| Formula | System | Theory | Remark | Transition level above valence band of 4H-SiC (+1/0) [eV] |
|---|---|---|---|---|
| Si3≡C• dangling bond near the SiO$_2$/4H-SiC polar-face interfaces, model 3 | 0.9 Å from the SiO$_2$/4H-SiC(000$\bar{1}$) C-face interface (interface 2), on the 4H-SiC side | TASK | one site in one model; one charge is only metastable; the same calculation in HSE06 failed its lab check | -0.36 |